Task: estimate the r²SCAN result for Rb2K3InPb8 (space group R-3m, no. 166).
Answer: number of electrons in occupied 5p states per In atom 2.0, DOS-weighted average of E − E_VBM over occupied In 5p states -3.38 eV, number of electrons in occupied 6s states per Pb atom 1.7, DOS-weighted average of E − E_VBM over occupied Pb 6s states -8.34 eV, number of electrons in occupied 6p states per Pb atom 2.6 and DOS-weighted average of E − E_VBM over occupied Pb 6p states -2.00 eV

Q: What does r²SCAN give for Ba3Au4 (space group Immm, no. 71)?
A: The number of electrons in occupied 5p states per Ba atom is 6.0, the E_F-referenced center of mass of the occupied Ba 5p partial DOS is -14.20 eV, the number of electrons in occupied 5d states per Au atom is 9.8 and the E_F-referenced center of mass of the occupied Au 5d partial DOS is -4.50 eV.

Task: estimate the r²SCAN+U result for SrVSi2O6 (space group C2/c, no. 15).
Answer: number of electrons in occupied 3d states per V atom 3.5, DOS-weighted average of E − E_VBM over occupied V 3d states -0.86 eV, number of electrons in occupied 3p states per Si atom 0.9, DOS-weighted average of E − E_VBM over occupied Si 3p states -7.47 eV, number of electrons in occupied 2p states per O atom 5.2 and DOS-weighted average of E − E_VBM over occupied O 2p states -5.72 eV

Q: What does r²SCAN give for Ba2AuSi3 (space group Fddd, no. 70)?
A: The number of electrons in occupied 5p states per Ba atom is 6.0, the E_F-referenced center of mass of the occupied Ba 5p partial DOS is -13.61 eV, the number of electrons in occupied 5d states per Au atom is 9.7, the E_F-referenced center of mass of the occupied Au 5d partial DOS is -5.02 eV, the number of electrons in occupied 3p states per Si atom is 3.4 and the E_F-referenced center of mass of the occupied Si 3p partial DOS is -2.76 eV.

Task: estimate the r²SCAN result for In7Sn4Bi (space group C2/m, no. 12).
Answer: number of electrons in occupied 5s states per In atom 1.3, E_F-referenced center of mass of the occupied In 5s partial DOS -4.86 eV, number of electrons in occupied 5p states per In atom 1.8, E_F-referenced center of mass of the occupied In 5p partial DOS -3.51 eV, number of electrons in occupied 5s states per Sn atom 1.5 and E_F-referenced center of mass of the occupied Sn 5s partial DOS -6.75 eV

Task: estimate the r²SCAN+rVV10 result for CuMnSn2Te5 (space group Cmc21, no. 36).
Answer: number of electrons in occupied 3d states per Cu atom 9.7, E_F-referenced center of mass of the occupied Cu 3d partial DOS -2.75 eV, number of electrons in occupied 3d states per Mn atom 5.5, E_F-referenced center of mass of the occupied Mn 3d partial DOS -3.33 eV, number of electrons in occupied 5s states per Sn atom 1.8 and E_F-referenced center of mass of the occupied Sn 5s partial DOS -6.25 eV

Task: estimate the r²SCAN result for TaNb2Ge (space group I-4, no. 82).
Answer: number of electrons in occupied 5d states per Ta atom 3.9, E_F-referenced center of mass of the occupied Ta 5d partial DOS -2.06 eV, number of electrons in occupied 4d states per Nb atom 4.3, E_F-referenced center of mass of the occupied Nb 4d partial DOS -2.05 eV, number of electrons in occupied 4s states per Ge atom 1.2 and E_F-referenced center of mass of the occupied Ge 4s partial DOS -9.60 eV

Task: estimate the r²SCAN result for Ti5Si2As2 (space group Cmce, no. 64).
Answer: number of electrons in occupied 4p states per As atom 3.8 and E_F-referenced center of mass of the occupied As 4p partial DOS -3.87 eV

Task: estimate the r²SCAN result for K2ZrH6 (space group Ama2, no. 40).
Answer: number of electrons in occupied 3p states per K atom 6.0, DOS-weighted average of E − E_VBM over occupied K 3p states -12.59 eV, number of electrons in occupied 4d states per Zr atom 2.9, DOS-weighted average of E − E_VBM over occupied Zr 4d states -1.09 eV, number of electrons in occupied 1s states per H atom 1.3 and DOS-weighted average of E − E_VBM over occupied H 1s states -1.39 eV

Task: estimate the r²SCAN result for CaMg2Ru (space group Cmcm, no. 63).
Answer: number of electrons in occupied 4d states per Ru atom 8.4 and E_F-referenced center of mass of the occupied Ru 4d partial DOS -1.25 eV

Q: What does r²SCAN give for NaMg2NpO6 (space group R3)?
A: The number of electrons in occupied 6d states per Np atom is 1.8, the DOS-weighted average of E − E_VBM over occupied Np 6d states is -3.40 eV, the number of electrons in occupied 5f states per Np atom is 3.5, the DOS-weighted average of E − E_VBM over occupied Np 5f states is -1.83 eV, the number of electrons in occupied 2p states per O atom is 4.8 and the DOS-weighted average of E − E_VBM over occupied O 2p states is -1.89 eV.

Task: estimate the r²SCAN+rVV10 result for C12H9EuN2O8 (space group Cc, no. 9).
Answer: number of electrons in occupied 2p states per N atom 3.5, DOS-weighted average of E − E_VBM over occupied N 2p states -4.37 eV, number of electrons in occupied 1s states per H atom 0.5, DOS-weighted average of E − E_VBM over occupied H 1s states -6.72 eV, number of electrons in occupied 5d states per Eu atom 1.2 and DOS-weighted average of E − E_VBM over occupied Eu 5d states -4.21 eV

Q: What does r²SCAN give for SrPdGe2 (space group R-3m, no. 166)?
A: The number of electrons in occupied 4d states per Pd atom is 9.3, the E_F-referenced center of mass of the occupied Pd 4d partial DOS is -3.63 eV, the number of electrons in occupied 4s states per Ge atom is 1.6, the E_F-referenced center of mass of the occupied Ge 4s partial DOS is -8.45 eV, the number of electrons in occupied 4p states per Ge atom is 3.0 and the E_F-referenced center of mass of the occupied Ge 4p partial DOS is -2.87 eV.

Task: estimate the r²SCAN+rVV10 result for C11H9ClN2O2 (space group P-1, no. 2).
Answer: number of electrons in occupied 2p states per C atom 2.7, DOS-weighted average of E − E_VBM over occupied C 2p states -5.10 eV, number of electrons in occupied 1s states per H atom 0.6, DOS-weighted average of E − E_VBM over occupied H 1s states -6.03 eV, number of electrons in occupied 2p states per O atom 4.6 and DOS-weighted average of E − E_VBM over occupied O 2p states -4.51 eV

Q: What does r²SCAN give for Sc10Ga3Sb3 (space group P-62m, no. 189)?
A: The number of electrons in occupied 5s states per Sb atom is 1.5, the E_F-referenced center of mass of the occupied Sb 5s partial DOS is -10.25 eV, the number of electrons in occupied 5p states per Sb atom is 3.9 and the E_F-referenced center of mass of the occupied Sb 5p partial DOS is -3.43 eV.

Q: What does r²SCAN give for TiNb2O7 (space group Cm, no. 8)?
A: The number of electrons in occupied 3d states per Ti atom is 1.9, the DOS-weighted average of E − E_VBM over occupied Ti 3d states is -3.02 eV, the number of electrons in occupied 4d states per Nb atom is 2.5, the DOS-weighted average of E − E_VBM over occupied Nb 4d states is -3.83 eV, the number of electrons in occupied 2p states per O atom is 4.8 and the DOS-weighted average of E − E_VBM over occupied O 2p states is -2.45 eV.